Q: What does r²SCAN with HSE06 band edges + a polaron self-interaction correction give for the Mg$_{\mathrm{i}}$ defect in tetragonal zirconia (remark: a lower state may be missing)?
A: The zero-phonon line (ZPL) for hole capture at q = +1 is 5.02 eV, the relaxation energy for hole capture in charge state +1 is 0.91 eV, the average phonon energy for hole capture in charge state +1 is 68 meV, the HR factor S, lower limit (h⁺ capture, charge state +1) is 13.4, the classical hole capture barrier from the configuration coordinate diagram (initial charge +1) is 4.64 eV and the luminescence band width at 300 K for capture of a hole by the defect with charge +1 is 0.63 eV.

Task: estimate the ωB97X-D3(BJ) result for gaseous SbOBr⁻ (doublet, anion of: bromooxoantimony).
Answer: Sb partial atomic charge (Hirshfeld) -0.01 e, O partial atomic charge (Hirshfeld) -0.56 e, Br partial atomic charge (Hirshfeld) -0.43 e, Hirshfeld atomic spin population of antimony 0.71, Hirshfeld atomic spin population of oxygen 0.24 and Hirshfeld atomic spin population of bromine 0.04

Q: What does DFT (r2SCAN) give for an O atom (bonded to 4 In; 3.08 Å from the defect) at an O vacancy holding one H (charge +1; as H on metal; the missing O was bonded to 2 In and 1 Ga; nearest metals In at 1.9 Å, In at 2.1 Å, Ga at 2.6 Å, Ga at 3.1 Å and Ga at 3.3 Å) in amorphous InGaO_x (In/Ga = 2/1) (remark: not checked against measurements; a learned potential made the glass; without the cell's charged background, about 0.2 eV higher per unit of positive charge; with the core hole its sign may differ)?
A: The initial-state O 1s core-level shift (CLS) from the mean O binding energy in the defect-free film is -0.16 eV and the O 1s binding energy shift in the initial-state approximation, relative to the same atom without the defect is -0.09 eV.

Task: estimate the transition-state theory on r²SCAN+rVV10 result for the reaction GaMe3 → GaMe2* + Me* (GaMe3 = trimethylgallium) at a full inhibitor layer of (dimethylamino)trimethylsilane (bound by SiMe3(NMe2) → SiC5H14N* + ½ H2; 2.0 per nm²), less one molecule per cell, on bare Mo(110) (1.54 nm² cell, gas at 10 Pa) (remark: not checked against measurements; from a constrained structure, not a true saddle; the true top may be higher; with estimated vibrations).
Answer: log10(net TOF / s⁻¹) at 150 °C, without competing reactions 4.4, log10(net TOF / s⁻¹) at 250 °C, without competing reactions 4.3 and log10(net TOF / s⁻¹) at 350 °C, without competing reactions 4.3

Task: estimate the DFT (r2SCAN) result for an In atom (bonded to 5 O; 3.50 Å from the defect) at interstitial H (charge -1; as H on metal; nearest metals In at 1.7 Å, In at 2.2 Å, Zn at 2.3 Å, Zn at 3.4 Å and In at 3.5 Å) in non-crystalline In–Ga–Zn oxide with [In]:[Ga]:[Zn] = 10:1:1 (remark: such values missed their lab check, which had only other elements; a learned potential made the glass; usually not the lowest form at this charge; includes a lasting rearrangement of the glass).
Answer: C_Q (e²qQ/h) of ¹¹⁵In -153 MHz and electric field gradient asymmetry parameter 0.83

Q: What does binary-encounter-Bethe (BEB) theory on Hartree-Fock orbitals with an ωB97M-V threshold give for gaseous Sc(NCO)3 (name: tris(isocyanato)scandium) (remark: not checked against measurements; Hartree-Fock's electronic state may differ from DFT's)?
A: The electron-impact TICS at 12 eV is 0.0934 Å², the electron-impact TICS at 15 eV is 1.16 Å², the electron-impact TICS at 20 eV is 3.41 Å², the electron-impact TICS at 30 eV is 8.06 Å², the electron-impact TICS at 50 eV is 12.6 Å² and the electron-impact TICS at 70 eV is 14.2 Å².

Q: What does HSE06 + one-dimensional multiphonon theory give for the Ge$_{\mathrm{N}}$ defect in aluminum nitride (total spin moment of 2 μB in the +3 charge state and 3 μB in the +2 charge state) (remark: one charge is never the lowest (negative U); a lower electronic state was found; one vibration describes it poorly; the repulsion is overstated; such values missed their lab check badly, and real capture can be far faster)?
A: The direct multiphonon hole capture cross-section at 300 K, charge state +2 is 3e-19 cm², the direct multiphonon hole capture cross-section at 150 K, charge state +2 is 7.5e-21 cm², the direct multiphonon hole capture cross-section at 450 K, charge state +2 is 1.6e-18 cm², the C$_{p}$ (300 K, direct multiphonon capture, defect charge q = +2 before capture) is 2.8e-12 cm³/s and the activation energy of the hole capture cross section near 300 K for charge state +2 is 0.12 eV.

Q: What does harmonic transition-state theory on r²SCAN+rVV10//rev-vdW-DF2 give for the SiH$_{2}$OH* fragmentation step giving SiH$_{2}$* + OH* on an Ru(0001) slab (remark: the same calculation in rev-vdW-DF2 missed its lab check on barriers; a bond is so stretched that an adsorbate may be little more than its pieces; the barrier may be far too high, as the path may not begin at the reactant's lowest pose)?
A: The log10(k$_{1}$/s⁻¹), forward step, T = 200 °C is -0.6, the log10(k$_{1}$/s⁻¹), forward step, T = 300 °C is 1.6 and the log10(k$_{1}$/s⁻¹), forward step, T = 400 °C is 3.1.

Q: What does r²SCAN+rVV10 give for pseudomorphic Ag on monolayer WS2 (1 monolayer)?
A: The work function is 5.02 eV, the min. distance, first deposited layer to substrate sulfur atoms is 2.78 Å, the Bader charge q per atom, first atomic layer is 0.04 e, the magnitude of the Hirshfeld spin moment per top-layer atom is 0.00 Bohr magnetons and the E$_{d}$ − E$_{F}$ of the surface layer is -3.65 eV.

Task: estimate the ωB97M-V/SMD//B3LYP-D4 result for wet-chemical scission of the organosilicate low-k model compound Si(CH$_{3}$)(OH)$_{2}$–OSiH$_{3}$ at its Si–O bond by OH⁻ plus N(CH$_{3}$)$_{4}$⁺ in aqueous medium (3 more waters included explicitly, 1 mol dm⁻³ etchant with its components already associated, proceeds associatively) (remark: this method missed its lab check).
Answer: effective activation Gibbs energy at 25 °C (maximum rise above the lowest preceding minimum, reactants included) 61.2 kJ mol⁻¹ and log10(k$_{Eyring}$/s⁻¹) per bond at 25 °C with 1 mol/L pre-associated etchant 2.1

Task: estimate the optB88-vdW//rev-vdW-DF2 result for the reaction IrF5* + AlH3F* → IrHF5* + AlH2F* on Ir(111) (remark: this method puts whole depositions too far uphill; a bond is so stretched that an adsorbate may be little more than its pieces).
Answer: ΔE of reaction with adsorbates at infinite separation 0.61 eV

Task: estimate the harmonic transition-state theory on optB88-vdW//rev-vdW-DF2 result for the reaction ZnCl* → Zn* + Cl* on Ni(111) (remark: the same calculation in rev-vdW-DF2 missed its lab check on barriers).
Answer: log10(k$_{1}$/s⁻¹), forward step, T = 200 °C 10.1, log10(k$_{1}$/s⁻¹), forward step, T = 300 °C 10.4, log10(k$_{1}$/s⁻¹), forward step, T = 400 °C 10.6 and lg(k$_{rev}$/s⁻¹) at 300 °C, site-normalised, unit coverages 9.6

Q: What does ωB97X-D3(BJ) give for the exit-channel complex of the gas-phase SiH$_{3}$N(CH$_{3}$)$_{2}$ + SiHCl$_{3}$ → SiH$_{3}$SiCl$_{3}$ + HN(CH$_{3}$)$_{2}$ silylation (spin-zero state)?
A: The ΔS with respect to the free reactants at 298 K and 1 bar is -162.8 J/(mol K) and the Hirshfeld charge of the first reactant fragment is -0.03 e.

Task: estimate the DD-RSH-CAM result for the Sr$_{\mathrm{Si}}$ defect in silicon (remark: not converged with the cell's size).
Answer: (0/+) CTL above the VBM 0.46 eV, (0/+) CTL below the CBM 0.62 eV, (-/0) CTL above the VBM 0.72 eV and (-/0) CTL below the CBM 0.37 eV
Measurements on Si (Fd-3m) find a defect level below the conduction band of 0.62 eV (for Sr, donor) and a defect level below the conduction band of 0.28 eV (for Sr, donor).

Task: estimate the hybrid DFT (HSE06) result for the P$_{\mathrm{Al}}$ defect in alpha-alumina (charge +1, spin 1/2, about C3 symmetry, nucleus: Al with 6 O at 1.82 to 2.11 Å, 3.42 Å from the atom with the most spin, mean of 3 alike) (remark: this charge is never the stable one; the isotropic part lacks core polarization).
Answer: ²⁷Al Fermi contact coupling A$_{iso}$ 5.39 MHz and ²⁷Al anisotropic hyperfine constant b (A∥ = a + 2b) 0.77 MHz

Q: What does DD-r²SCAN give for the Ru$_{\mathrm{i}}$ defect in monoclinic hafnium oxide (most stable configuration of each charge state) (remark: not checked against measurements)?
A: The lowest eigenvalue of the elastic dipole tensor in charge state 0 (positive for lattice expansion) is 5.4 eV, the intermediate eigenvalue of the elastic dipole tensor in charge state 0 (positive for lattice expansion) is 9.7 eV and the P$_{1}$ in the 0 charge state (elastic dipole principal values ordered P$_{1}$ ≥ P$_{2}$ ≥ P$_{3}$, positive for dilatation of the crystal) is 23.0 eV.

Q: What does rev-vdW-DF2 give for WS$_{2}$ (2H, freestanding monolayer, 4% biaxial tension) with Nb in place of one W atom (remark: a lower bound, as the guest's own compounds aren't counted; not checked against measurements)?
A: The formation energy in charge state 0, W-rich conditions, with Nb in equilibrium with bcc Nb is -1.10 eV and the formation energy in charge state 0, S-rich conditions, with Nb in equilibrium with bcc Nb is -3.44 eV.

Q: What does RPBE give for substitutional Mn on the Ni site at the Σ3 (112)[1-10] symmetric tilt grain boundary of CsCl-type NiAl (1 solute atom per 0.80 nm²) (remark: not checked against measurements)?
A: The Rice-Wang embrittlement energy per solute atom, signed negative for embrittlers and positive for cohesion enhancers, solute at its lowest-energy site on either fracture surface is -0.04 eV.

Q: What does HSE06 on r²SCAN geometries give for a Ga atom (bonded to 4 O; 3.72 Å from the defect) at an O vacancy (charge 0; the missing O was bonded to 2 In and 1 Ga; nearest metals In at 1.7 Å, In at 1.8 Å, Ga at 2.4 Å, In at 3.0 Å and Ga at 3.4 Å) in non-crystalline In–Ga–Zn oxide with [In]:[Ga]:[Zn] = 3:2:1 (remark: such values missed their lab check; a learned potential made the glass; the sign means little, as η is near 1)?
A: The nuclear quadrupole coupling constant C_Q of ⁷¹Ga is -12.7 MHz.

Task: estimate the r²SCAN with a full core hole result for an O atom (of a hydroxyl; neighbours Zn at 2.06 Å (which has 4 O), Zn at 2.11 Å (4 O), In at 2.25 Å (6 O); H at 1.001 Å; 1.0 Å from the defect) at interstitial H (charge +1; as a hydroxyl; nearest metals Zn at 2.4 Å, Zn at 2.5 Å, In at 2.5 Å, Zn at 2.5 Å and Ga at 2.6 Å) in amorphous In-Ga-Zn oxide (In:Ga:Zn = 5:1:6) (1 eV broadening, energy scale calibrated to ZnO's measured peak) (remark: not checked against measurements; a learned potential made the glass).
Answer: peak absorption cross section at the oxygen K edge (1st peak out of 2) 0.87 Mb and O K-edge XAS peak cross-section (peak 2 of 2) 1.56 Mb

Task: estimate the r²SCAN on r²SCAN+rVV10 geometries result for a surface Ru atom (bonded to 6 Al and 4 Ru, and to O and C of the adsorbate; 0.1 Å above the adsorbate-free surface's top heavy atom; one of 2 alike) beside reacted tricarbonyl(2,3-dimethylbutadiene)ruthenium (split into C8H10O2Ru (on Al and Ru) and CO (on Ru)) on bare RuAl(110) (coverage 1.00 per nm²) (remark: other products may be lower).
Answer: ground-state partial charge on Ru from Bader analysis -1.42 e, QTAIM charge of Ru in the presence of the core hole, including the hole's charge -1.31 e and range (max − min) of Ru 3d5/2 shifts over like atoms in the initial-state approximation 0.06 eV

Q: What does DD-r²SCAN give for a W$_{\mathrm{In}}$-O$_{\mathrm{i}}$ pair in IGZO in #10 (ordered cation sublattice, most stable configuration taken separately for each charge state) (remark: not checked against measurements)?
A: The minimum principal component of the elastic dipole tensor, charge state +3, Fermi level at the valence band maximum (positive for expansion) is -0.5 eV, the median eigenvalue of P$_{ij}$ for q = +3 and E$_{F}$ = E$_{v}$ (positive = lattice expansion) is 11.8 eV and the largest principal value of the elastic dipole tensor in charge state +3 with the Fermi level at the VBM (positive for lattice expansion) is 28.9 eV.

Q: What does RPBE ΔSCF on r²SCAN+rVV10 geometries give for a Ti atom (in Cl3Ti; bonded to 3 Cl, and to 4 Si and 3 Co of the surface) of reacted TiCl4 (split into Cl3Ti (on Co and Si) and Cl (on Co and Si)) on Si-terminated bare CoSi$_{2}$(111) surface (outermost trilayer Si-Co-Si) (surface coverage 0.91 nm⁻²) (remark: its lab check passed, but had no case like this; its calibration, in a metal, may not carry over; other products may be lower; less sure for a transition metal in a compound)?
A: The binding energy of the Ti 2p3/2 photoemission line (zero at the Fermi level, calibrated using one measured line) is 454.75 eV.

Task: estimate the BEEF-vdW on rescaled rev-vdW-DF2 geometries result for the Br_Ni substitutional defect 3.8 Å beneath the Ni-terminated (100) surface of δ-Ni$_{2}$Si (b < a < c setting, Br relaxes off-site) (remark: the same calculation in rev-vdW-DF2 missed its lab check on pure metals; the clean slab may be magnetic).
Answer: E$_{sub}$ (Br from HBr(g) − ½ H$_{2}$(g), Ni to FM bulk Ni) 4.78 eV

Q: What does optB88-vdW//r²SCAN+rVV10 give for the reaction Si-H* + HfCl4 → Si-HfCl3* + HCl on hydrogen-terminated 4H-SiC(0001) surface with one H bonded to each topmost Si (in-plane cell area 0.98 nm²) (remark: r2SCAN+rVV10 missed its lab check on barriers; on the hexagonally stacked one of this polytype's two terraces)?
A: The activation energy E$_{a}$ referenced to the adsorbed state is 2.79 eV and the E$_{TS}$ relative to the separated reactants is 2.35 eV.

Task: estimate the r²SCAN + transition-state theory with r²SCAN vibrations result for osmium monosilicide in #221 (Si-rich by 0.2 at.%) (remark: this method missed its lab check on diffusion in compounds; uses lower magnetic states in which it wasn't relaxed; a lower path may exist).
Answer: Arrhenius activation energy of the Os net-transport diffusion coefficient (not the tracer one) at 300 °C 4.11 eV, log10 of the mass-transport (non-tracer) diffusion coefficient of Os in cm²/s at 100 °C -59.9, log10 of the mass-transport (non-tracer) diffusion coefficient of Os in cm²/s at 300 °C -41.6, log10 of the mass-transport (non-tracer) diffusion coefficient of Os in cm²/s at 400 °C -35.9, D$_{0}$ of Os for net transport (not tracer diffusion) 3e-06 cm²/s and activation volume for net-transport (non-tracer) diffusion of Os 0.11 atomic volumes

Task: estimate the LAK on r²SCAN geometries result for a Ga atom (neighbours O at 1.83, 1.85, 1.86 and 1.87 Å; nearest metal Ga at 3.09 Å; 4.55 Å from the defect) at an O vacancy (charge +1; the missing O was bonded to 3 Ga; nearest metals Ga at 1.6 Å, Ga at 1.9 Å, Ga at 2.3 Å, Ga at 3.0 Å and Ga at 3.7 Å) in Ga$_{2}$O$_{3}$ (amorphous) (remark: a learned potential made the glass; this form is never the stable one in HSE06).
Answer: s-projected atomic spin population (PAW sphere) 0.002 electrons, p-orbital spin population in the atom's PAW sphere 0.003 electrons and d spin density integrated over the atom's PAW sphere 0.002 electrons

Task: estimate the HSE06 ΔSCF on r²SCAN geometries result for Nb on Sn's site next to Zn on Sn's site in rutile SnO2 in P42/mnm (charge -1, atom: O with 1 Nb at 1.87 Å, 1 Sn at 2.05 Å and 1 Zn at 2.32 Å, 1.9 Å from the defect) (remark: such values missed their lab check).
Answer: O 1s core-level shift relative to the perfect crystal -0.51 eV

Task: estimate the r²SCAN-D4//ωB97X-D3(BJ) result for the gas-phase dissociative ionization e⁻ + CuMe → Cu + CH3⁺ + 2 e⁻ (remark: not checked against measurements).
Answer: E$_{th}$ (thermochemical, 0 K) 12.58 eV

Q: What does TASK on r²SCAN+rVV10 geometries give for a short-circuited TiN(111)/Hf$_{0.5}$Zr$_{0.5}$O$_{2}$(001)/TiN(111) capacitor with a polar Pca2_1 film and Ti-terminated electrodes (8-cation-layer single-domain film, chemically ordered alloy, rock-salt TiN electrodes strained to match it, abrupt interfaces, polarization relative to cubic fluorite, O-enriched top interface (1/6 atom added per outermost cation), polarized toward the top electrode) (remark: the same calculation in HSE06 missed its lab check; sensitive to spin)?
A: The electron injection barrier at the electrode from which the polarization points away is 1.10 eV, the Schottky barrier for electrons Φ$_{Bn}$ (P toward the contact) is 1.02 eV, the Schottky barrier for holes Φ$_{Bp}$ (P away from the contact) is 4.23 eV and the Φ$_{p}$ (P pointing toward the interface) is 4.31 eV.

Q: What does LAK on r²SCAN geometries give for an O atom (neighbours Ga at 1.84 Å (which has 5 O), Ga at 1.88 Å (5 O), Ga at 1.95 Å (4 O); 2.47 Å from the defect) at an O vacancy holding one H (charge -1; as H on metal; the missing O was bonded to 3 Ga; nearest metals Ga at 2.1 Å, Ga at 2.2 Å, Ga at 2.3 Å, Ga at 3.1 Å and Ga at 3.7 Å) in amorphous InGaO_x (In/Ga = 1/5) (remark: such values missed their lab check; a learned potential made the glass; metals trap two of the electrons, and in HSE06 such forms are almost never as stable as charge +1; includes a lasting rearrangement of the glass)?
A: The nuclear quadrupole coupling constant C_Q of ¹⁷O is 5.68 MHz and the electric field gradient asymmetry parameter is 0.12.

Task: estimate the PBE0-D3(BJ) result for gaseous BiMe2(SiH3).
Answer: dipole moment of the molecule, μ 1.01 D, ε$_{HOMO}$ -6.68 eV, theoretical E$_{LUMO}$ − E$_{HOMO}$ 6.18 eV, zero-point correction 252.3 kJ mol⁻¹, S°_298 397 J/(mol K) and wavenumber of the strongest IR-active mode in the harmonic approximation 850 cm^-1